Al2LaSr2Sb4 [C2/m] / r2SCAN+rVV10 / unscreened Drude ħω_p: 2.47 eV / lowest principal unscreened plasma frequency: 1.14 eV / energy of the lowest-lying plasmon: 13.21 eV / solar absorptance α_s (opaque): 61 % / luminous transmittance T_lum for a 10 nm thin film: 37 % / width of the energy range where the principal components of Re ε differ in sign: 0.57 eV
ZnIrCa [C2/m] / r2SCAN / unscreened Drude ħω_p: 2.55 eV / lowest principal unscreened plasma frequency: 1.91 eV / energy of the lowest-lying plasmon: 11.99 eV / solar absorptance α_s (opaque): 49 % / luminous transmittance T_lum for a 10 nm thin film: 22 % / width of the energy range where the principal components of Re ε differ in sign: 0.00 eV
Ir3TiZr2 [Immm] / r2SCAN / unscreened Drude ħω_p: 3.86 eV / lowest principal unscreened plasma frequency: 2.54 eV / energy of the lowest-lying plasmon: 15.00 eV / solar absorptance α_s (opaque): 45 % / luminous transmittance T_lum for a 10 nm thin film: 18 % / width of the energy range where the principal components of Re ε differ in sign: 0.00 eV
GaPtCa [Pnma] / r2SCAN / unscreened Drude ħω_p: 4.37 eV / lowest principal unscreened plasma frequency: 3.43 eV / plasmonic quality factor −ε_1/ε_2 at 633 nm: 0.18 / solar absorptance α_s (opaque): 39 % / luminous transmittance T_lum for a 10 nm thin film: 33 % / mean imaginary part of the interband dielectric function from 800 to 2500 nm: 31
Pt2Si3 [Pnma] / r2SCAN / unscreened Drude ħω_p: 3.91 eV / lowest principal unscreened plasma frequency: 1.80 eV / energy of the lowest-lying plasmon: 20.71 eV / solar absorptance α_s (opaque): 49 % / luminous transmittance T_lum for a 10 nm thin film: 25 % / width of the energy range where the principal components of Re ε differ in sign: 0.00 eV
MoNb6Ti2 [P-1] / r2SCAN / unscreened Drude ħω_p: 4.97 eV / lowest principal unscreened plasma frequency: 4.64 eV / energy of the lowest-lying plasmon: 10.51 eV / plasmonic quality factor −ε_1/ε_2 at 633 nm: 0.26 / solar absorptance α_s (opaque): 31 % / luminous transmittance T_lum for a 10 nm thin film: 22 %
Rh5Y2Sb2 [P4/mmm] / r2SCAN / unscreened Drude ħω_p: 3.25 eV / energy of the lowest-lying plasmon: 12.80 eV / plasmonic quality factor −ε_1/ε_2 at 633 nm: 0.14 / solar absorptance α_s (opaque): 39 % / luminous transmittance T_lum for a 10 nm thin film: 23 % / width of the energy range where the principal components of Re ε differ in sign: 0.00 eV
Sn2Rh2La [P4/nmm] / r2SCAN / unscreened Drude ħω_p: 3.93 eV / lowest principal unscreened plasma frequency: 2.43 eV / energy of the lowest-lying plasmon: 13.12 eV / solar absorptance α_s (opaque): 43 % / luminous transmittance T_lum for a 10 nm thin film: 32 % / width of the energy range where the principal components of Re ε differ in sign: 0.00 eV
NiRhZn [P-3m1] / r2SCAN / unscreened Drude ħω_p: 3.97 eV / lowest principal unscreened plasma frequency: 3.84 eV / energy of the lowest-lying plasmon: 13.43 eV / plasmonic quality factor −ε_1/ε_2 at 633 nm: 0.20 / solar absorptance α_s (opaque): 36 % / luminous transmittance T_lum for a 10 nm thin film: 18 %
GaRh4ZrMg2 [P4/mmm] / r2SCAN / unscreened Drude ħω_p: 4.07 eV / lowest principal unscreened plasma frequency: 3.97 eV / energy of the lowest-lying plasmon: 16.12 eV / solar absorptance α_s (opaque): 45 % / luminous transmittance T_lum for a 10 nm thin film: 23 % / width of the energy range where the principal components of Re ε differ in sign: 0.00 eV
Mg2Sc [Cmcm] / r2SCAN / unscreened Drude ħω_p: 4.03 eV / lowest principal unscreened plasma frequency: 3.84 eV / energy of the lowest-lying plasmon: 11.71 eV / plasmonic quality factor −ε_1/ε_2 at 633 nm: 0.39 / solar absorptance α_s (opaque): 35 % / luminous transmittance T_lum for a 10 nm thin film: 27 %
Al2InAu7 [I4/mmm] / r2SCAN / unscreened Drude ħω_p: 6.91 eV / lowest principal unscreened plasma frequency: 4.77 eV / plasmonic quality factor −ε_1/ε_2 at 633 nm: 1.7 / solar absorptance α_s (opaque): 18 % / luminous transmittance T_lum for a 10 nm thin film: 28 % / width of the energy range where the principal components of Re ε differ in sign: 0.00 eV
BaCaMg2Pd [P4/mmm] / r2SCAN / unscreened Drude ħω_p: 3.53 eV / lowest principal unscreened plasma frequency: 3.47 eV / energy of the lowest-lying plasmon: 9.19 eV / plasmonic quality factor −ε_1/ε_2 at 633 nm: 0.19 / solar absorptance α_s (opaque): 47 % / luminous transmittance T_lum for a 10 nm thin film: 39 %
Nb2CuSe4 [P3m1] / r2SCAN+rVV10 / unscreened Drude ħω_p: 2.28 eV / lowest principal unscreened plasma frequency: 0.57 eV / energy of the lowest-lying plasmon: 0.75 eV / extent of the optically clear region above the plasmon energy: 0.73 eV / solar absorptance α_s (opaque): 64 % / luminous transmittance T_lum for a 10 nm thin film: 38 %
Na2Au [I4/mcm] / r2SCAN / unscreened Drude ħω_p: 5.92 eV / lowest principal unscreened plasma frequency: 4.35 eV / energy of the lowest-lying plasmon: 7.38 eV / plasmonic quality factor −ε_1/ε_2 at 633 nm: 3.3 / solar absorptance α_s (opaque): 24 % / luminous transmittance T_lum for a 10 nm thin film: 65 %
FeMnHf [Imma] / r2SCAN / unscreened Drude ħω_p: 3.73 eV / lowest principal unscreened plasma frequency: 3.58 eV / energy of the lowest-lying plasmon: 19.02 eV / solar absorptance α_s (opaque): 41 % / luminous transmittance T_lum for a 10 nm thin film: 14 % / width of the energy range where the principal components of Re ε differ in sign: 0.00 eV